Q: What does LAK on r2SCAN geometries give for a Zn atom (bonded to 4 O at 1.95 to 2.09 Å) in amorphous indium zinc oxide with an atomic In:Zn ratio of 1:2 (defect-free, quenched sample 3) (remark: such values missed their lab check; a learned potential made the glass)?
A: The ⁶⁷Zn quadrupole coupling C_Q (eQV_zz/h) is 22.6 MHz.

Q: What does rev-vdW-DF2 give for CH3CH(CH3)OH* → CH3CH(CH2)OH* + H*, Ru(0001), 1.9 chd nm⁻² precoverage (1.59 nm² cell, chd: 1,3-cyclohexadiene) (remark: this method missed its lab check on clean surfaces' barriers; the clean surface's cell may differ in width)?
A: The transition-state energy relative to that on the clean surface, both referenced to the gas phase is 0.32 eV.

Task: estimate the PBEsol ΔSCF on r2SCAN+rVV10 geometries result for a surface O atom (bonded to 2 Zr, and to In of the adsorbate; level with the adsorbate-free surface's top heavy atom) beside intact adsorbed InMe3 on bare monoclinic ZrO2(-111) (coverage 0.75 per nm²) (remark: its lab check passed, but had no case like this).
Answer: O 1s core-level binding energy (CLBE, from the surface's pre-adsorption vacuum level, aligned to one measured peak) 534.71 eV and O 1s chemical shift referenced to the substrate's own O 1s line -0.62 eV

Task: estimate the PBEsol on HSE06 geometries result for the vacancy-lanthanum pair (VO–LaZr) in zircon-type ZrSiO4 (charge +2, spin 1/2, about C1 symmetry, nucleus: Si with 4 O at 1.60 to 1.65 Å, 1.65 Å from the atom with the most spin) (remark: the defect's images may have set the spin's place).
Answer: net spin within the atom's Voronoi cell -0.006 electrons

Task: estimate the DD-PBE0 on HSE06 geometries result for a Zn substitutional on B in c-BN (charge 0, spin 1/2, about C3v symmetry, nucleus: B with 4 N at 1.56 to 1.57 Å, 2.78 Å from the atom with the most spin, mean of 3 alike).
Answer: isotropic ¹¹B hyperfine coupling constant -3.45 MHz, dipolar hyperfine coupling T of ¹¹B (A∥ = a_iso + 2T) 0.52 MHz, nuclear quadrupole coupling constant of ¹¹B -0.12 MHz and net spin within the atom's Voronoi cell -0.003 electrons

Task: estimate the DD-PBE0 on r2SCAN geometries result for Ag interstitial in a-Zr2Al2O7 (Fermi level at mid-gap) (remark: not checked against measurements; a learned potential made the glass).
Answer: stable charge state q 1 e

Q: What does DFT-LDA give for anatase TiO2 with 1 Dy for Ti and 1 Ta for Ti in 16 formula units (lowest arrangement found, stress-free, space group P1, the ideal anatase cell's axes a ≤ b) (remark: the same calculation in PBEsol on the r2SCAN+rVV10 structure missed its lab check)?
A: The optical relative permittivity parallel to a is 6.52, the clamped-ion permittivity along the b axis is 6.46 and the ε∞ (E ∥ c) is 5.90.

Task: estimate the harmonic transition-state theory on rev-vdW-DF2 result for the reaction Ti(CH3CH(CH3)O)4* → Ti(CH3CH(CH3)O)3(CH3C(CH3)O)* + H* on Si/Ti-terminated C54-TiSi2(131) (axes a < b < c) (remark: this method missed its lab check on barriers).
Answer: log10 of the rate constant of the forward reaction in s⁻¹ at 200 °C 1.1, log10 of the rate constant of the forward reaction in s⁻¹ at 300 °C 3.1, log10 of the rate constant of the forward reaction in s⁻¹ at 400 °C 4.6, lg(k_rev/s⁻¹) at 300 °C, site-normalised, unit coverages 5.2 and log10 of the reactive sticking probability at 300 °C 0.0